Task: estimate the r2SCAN ΔSCF on r2SCAN+rVV10 geometries result for a surface Mo atom (bonded to H, O and 10 Mo; 1.1 Å below the adsorbate-free surface's top heavy atom; one of 2 alike) beside intact adsorbed trisilylamine on Mo(110)-(2×1) with 0.5 ML of O in threefold hollow sites (adsorbed at an areal density of 0.89/nm²) (remark: its lab check passed, but had no case like this; at best metastable, as a reacted form is lower).
Answer: Mo 3d5/2 binding energy (referenced to the Fermi level, calibrated to one measured line) 228.02 eV, Mo 3d5/2 binding energy shift relative to the substrate peak 0.12 eV, Mo 3d5/2 XPS shift due to initial-state effects, measured from the substrate's own peak 0.26 eV and final-state relaxation term in BE(Mo 3d5/2) − BE(substrate Mo 3d5/2) -0.14 eV